- Zn5SeS4 (I-4m2), at 300 K: r2SCAN meta-GGA a-axis lattice thermal conductivity of a single 100 nm grain 7.7 W/(m·K), b-axis lattice thermal conductivity of a single 100 nm grain 7.7 W/(m·K), intragranular κ_lat along the c axis (grain size 100 nm) 4.4 W/(m·K)
- Ba₆Sc₂W₃O₁₈ (R3̄m), T = 600 K: r2SCAN meta-GGA a-axis lattice thermal conductivity of a single 100 nm grain 1.9 W/(m·K), b-axis lattice thermal conductivity of a single 100 nm grain 1.9 W/(m·K), intragranular κ_lat along the c axis (grain size 100 nm) 1.5 W/(m·K)